compound & symmetry & case & method & remark & result & lab value \\
\hline
cubic NbCrPbSrO6 & F-43m, #216 & -2.25% biaxial strain in (001), no Poisson relaxation & PBE & - & max. atomic spin moment ms 2.207 Bohr magnetons; elastic strain energy 17.50 meV atom⁻¹; mean in-plane normal stress in the tension-positive convention -10.31 GPa & - \\
WSSe & - & sheet, +2.4% biaxial strain in its plane & HSE06@PBE & doubtful & conduction band minimum below the vacuum level 4.01 eV & - \\
trigonal hafnium platinum selenide HfPt2Se6 & P-3m1, #164 & - & rev-vdW-DF2 & - & enthalpy of formation -0.69 eV/atom & - \\
tetragonal potassium zinc oxide K2Zn6O7 & P4_2/mnm, #136 & (100) in-plane biaxial strain of +0.75% & HSE06 & - & computed bandgap energy 2.50 eV & - \\
orthorhombic hafnium zirconate (HfZrO4) & Pmmn, #59 & - & PET-OMat-S+D3(BJ) (machine-learned potential) & - & mean atomic volume 11.2 Å³/atom & - \\
tetragonal lanthanum iron platinum germanide LaFePtGe2 & I-4m2, #119 & +3% biaxial strain in (001), no Poisson relaxation & MACE-MPA-0 (machine-learned potential) & - & elastic strain energy 18.17 meV atom⁻¹; mean in-plane normal stress in the tension-positive convention 4.858 GPa & - \\
tetragonal platinum indium antimonide Pt8In2Sb & P4/mmm, #123 & - & PBE & - & enthalpy of formation -0.35 eV/atom & - \\
cubic metallic silver (Ag) & Fm-3m, #225 & - & SevenNet-0 (machine-learned potential) & - & polycrystalline longitudinal sound velocity 3.364 km s⁻¹; transverse acoustic velocity vT in polycrystalline form 1.261 km s⁻¹; Debye temperature (elastic) 162.3 K & longitudinal speed of sound 3650 m/s (298 K), transverse speed of sound 1.61 km/s (isotropic), Debye temperature 210 K (calorimetric, specific heat) \\